Computed values

1. Ge(100)-p(2×2) (clean, buckled dimers), surface Ge atom (bonded to 3 Ge, and to C of the adsorbate; 0.5 Å below the adsorbate-free surface's top heavy atom) beside intact adsorbed hexafluorobutadiene, coverage 0.78 per nm²: HSE06 ΔSCF on r2SCAN+rVV10 geometries (remark: its lab check passed, but had no case like this; a 3p hole stands in for the 3d one) core-level Ge 3d5/2 binding energy (from the vacuum level of the adsorbate-free surface, calibrated to one measured line) 34.23 eV, core-level Ge 3d5/2 binding-energy shift (relative to the substrate's own line) 0.41 eV
2. (2×1)-reconstructed Si(100) surface with one Si–OH and one Si–H per dimer, all Si–OH on the same side of the row, Ge atom (in Cl3Ge; bonded to 3 Cl, and to Si of the surface) of reacted GeCl4 (split into Cl3Ge (on Si) and Cl (on Si)), coverage 0.85 per nm²: PBEsol ΔSCF on r2SCAN+rVV10 geometries (remark: its lab check passed, but had no case like this; the surface is metastable, as it has a lower form; includes a rearrangement of the slab; a 3p hole stands in for the 3d one; other products may be lower) core-level Ge 3d5/2 binding energy (from the vacuum level of the adsorbate-free surface, calibrated to one measured line) 35.86 eV